Formula  System  Theory  Remark  Quadrupole coupling C_Q of ⁶⁷Zn [MHz]
amorphous In-Ga-Zn oxide (In:Ga:Zn = 4:2:3)  Zn atom (bonded to 4 O; 2.65 Å from the defect) at interstitial H (charge -1; as a hydroxyl; nearest metals Zn at 2.7 Å, Ga at 2.7 Å, Zn at 2.7 Å, In at 2.8 Å and In at 3.0 Å)  LAK on r2SCAN geometries  such values missed their lab check; a learned potential made the glass; metals trap two of the electrons, and in HSE06 such forms are almost never as stable as charge +1; includes a lasting rearrangement of the glass  21.0
amorphous multicomponent oxide with In, Ga and Zn cations in a mole ratio of 3:1:2  Zn atom (bonded to 5 O; 3.86 Å from the defect) at interstitial H (charge +1; as a hydroxyl; nearest metals Zn at 2.3 Å, Zn at 2.5 Å, Zn at 2.5 Å, In at 2.6 Å and In at 2.7 Å)  HSE06 on r2SCAN geometries  such values missed their lab check; a learned potential made the glass  -29.2